DFT results

When Ba$_4$Mg$_2$PtAuSn$_4$ (space group Imm2) is calculated with DFT-PBEsol, the lowest zone-center optical phonon frequency (negative if imaginary) is 33.94 cm^-1. When K$_2$HfF$_4$BrCl (space group Cm) (pressurized to 3 GPa) is calculated with DFT-PBEsol, the lowest zone-center optical phonon frequency (negative if imaginary) is 32.42 cm^-1, the average electronic part of the relative permittivity is 2.699 and the polarization-averaged long-wavelength refractive index is 1.643. When Zn2HfO4 (space group Imma) is calculated with DFT (r2SCAN), the lowest zone-center optical phonon frequency (negative if imaginary) is 47.44 cm^-1. When Y$_2$Ir$_3$Cu intermetallic (space group R$\bar{3}$m) is calculated with MACE-MPA-0 (machine-learned potential), the lowest zone-center optical phonon frequency (negative if imaginary) is 72.68 cm^-1. We ran PET-OMat-S (machine-learned potential) on CuInSn intermetallic (space group R$\bar{3}$m) and found that its lowest zone-center optical phonon frequency (negative if imaginary) is 51.30 cm^-1. We ran DFT-PBEsol on In$_2$PbBr$_2$I$_2$ (space group C2/m) (under biaxial strain of +2.4% in the (100) plane) and found that its lowest zone-center optical phonon frequency (negative if imaginary) is 23.90 cm^-1, its average electronic part of the relative permittivity is 7.056 and its polarization-averaged long-wavelength refractive index is 2.656. We ran DFT (r2SCAN) on zinc-blende BeS (space group F-43m) (+2% biaxial strain in the (110) plane, other dimensions held) and found that its lowest zone-center optical phonon frequency (negative if imaginary) is 520.1 cm^-1. When L21 FeCo$_2$Ge (+1.6% strain applied along the [111] axis) is calculated with hybrid DFT (HSE06), the lowest zone-center optical phonon frequency (negative if imaginary) is 190.4 cm^-1. When Ti$_3$S$_2$Se$_4$ (space group P3m1) is calculated with rVV10, the lowest zone-center optical phonon frequency (negative if imaginary) is 24.88 cm^-1. We ran rVV10 on the lead chloride PbCl$_4$ (space group C2/c) and found that its lowest zone-center optical phonon frequency (negative if imaginary) is 30.49 cm^-1. When Li$_3$ClI$_2$ (space group Imm2) (under biaxial strain of -0.75% in the (001) plane) is calculated with DFT (r2SCAN), the lowest zone-center optical phonon frequency (negative if imaginary) is 44.62 cm^-1, the average electronic part of the relative permittivity is 2.905 and the polarization-averaged long-wavelength refractive index is 1.704. When the calcium tin nitride Ca$_4$SnN$_4$ (space group P$\bar{1}$) (lattice parameters set to Ca$_4$TiN$_4$ values) is calculated with DFT (r2SCAN), the lowest zone-center optical phonon frequency (negative if imaginary) is 87.24 cm^-1. We ran rVV10 on C2MgN2S2 (space group P21/c) and found that its lowest zone-center optical phonon frequency (negative if imaginary) is -27.22 cm^-1. We ran DFT-PBEsol on the titanium vanadium molybdenum nitride TiV$_2$MoN$_4$ (space group P3m1) and found that its lowest zone-center optical phonon frequency (negative if imaginary) is 159.4 cm^-1. In the lab, unstrained HfO2 (phase not stated) shows an electronic permittivity of 4 (from refractive index squared) and a refractive index of 2.08 (at 480 nm). When cotunnite HfO2 (space group Pnma) (+1.2% biaxial strain in the (001) plane) is calculated with DFT (r2SCAN), the lowest zone-center optical phonon frequency (negative if imaginary) is 82.19 cm^-1, the average electronic part of the relative permittivity is 5.325 and the polarization-averaged long-wavelength refractive index is 2.308. When AuCu$_4$Sn intermetallic (space group F$\bar{4}$3m) is calculated with PET-OMat-S (machine-learned potential), the lowest zone-center optical phonon frequency (negative if imaginary) is 40.04 cm^-1.